DFT results

compound; space group; method; computed energy gap including spin-orbit interaction [eV]
AgAl4Te7; Pmn2_1; r²SCAN+rVV10; 0.00